SrCa2Tl2As4 (C2/m) by PET-OMat-S (machine-learned potential) -> average volume per atom 30.8 Å³ per atom
tetragonal Be4CdS5 (I-4m2, No. 119) by PET-OMAD-S (machine-learned potential) (remark: without LO-TO splitting) -> highest Γ-point phonon frequency 630 cm^-1
tetragonal GaAlP2 (P-4m2, No. 115) by PBEsol+D3(BJ) -> average volume per atom 20.1 Å³ per atom
cubic MnPt7 (Fm-3m, No. 225) by LDA (remark: not the ground state) -> total magnetic moment per atom 0.61 Bohr magnetons per atom
tetragonal Sb2CrO2Te3 (I4/mmm, No. 139) by PBEsol -> total magnetic moment per atom 0.36 Bohr magnetons per atom
InGa2AsSb2 (Cm) by HSE06 -> calculated VBM–CBM gap 0.31 eV
trigonal Sr2YS3 (P-3m1, No. 164) by LDA -> N(E) within ~0.2 eV of EF 0.228 states/eV per atom
CdHgZn2Te3Se (Cm) by Stillinger-Weber (force field) -> K0 51 GPa